{"formula": "famatinite Cu3SbS4", "sg": "I-42m", "xc": "HSE06", "computed minimum direct band gap [eV]": 0.42, "observed": "band gap 0.74 eV (famatinite, 298 K)"}
{"formula": "cobalt(II) tellurite", "sg": "Pnma, #62", "xc": "r2SCAN", "computed minimum direct band gap [eV]": 1.50}